We ran DD-RSH-CAM on interstitial Ta in GeAsSe in Pnna (remark: this charge state isn't settled) and found that its nearest-neighbour distance d_NN of Ta (neighbour: Se), charge +4 is 2.42 Å, its nearest-neighbour distance d_NN of Ta (neighbour: Se), charge +3 is 2.49 Å, its nearest-neighbour distance d_NN of Ta (neighbour: Se), charge +2 is 2.62 Å, its nearest-neighbour distance d_NN of Ta (neighbour: Ge), charge +1 is 2.50 Å, its nearest-neighbour distance d_NN of Ta (neighbour: Se), charge 0 is 2.48 Å and its nearest-neighbour distance d_NN of Ta (neighbour: Se), charge -1 is 2.48 Å.